* tetragonal Ga$_{3}$B$_{2}$Bi$_{5}$ in I$\bar{4}$m2: PET-OMAD-S (machine-learned potential) volume 26.8 Å³/atom